Calculated properties

crystal	symmetry	method	remark	mixing enthalpy with respect to Pm-3m HfRu₃C and Pm-3m ZrRu₃C [meV atom⁻¹]
HfZr₂Ru₉C₃	P-3m1	MS1	doubtful: it includes the strain energy of another functional's geometry	0.260